HSE06 gives RbLiMg3O4 (Cm) a mean first-shell distance ⟨R⟩ for the Mg site of 2.058 Å.
r2SCAN gives Mg3PI3 (Pm) a mean first-shell distance ⟨R⟩ for the Mg site of 2.452 Å.